Computed values

* InGa2AlO6 [Cm], +2% uniaxial strain along [010]: DFT-PBEsol electron effective mass 0.25 m_e
* ordered WS1.75Se0.25 [P3m1, #156]: PBE+D3(BJ) electron effective mass 0.55 m_e
* Ga2InYO6 [P-3m1, #164]: LDA (VWN) electron effective mass 0.29 m_e
* Cu3BiS3 [R-3, #148]: DFT-PBEsol electron effective mass 0.20 m_e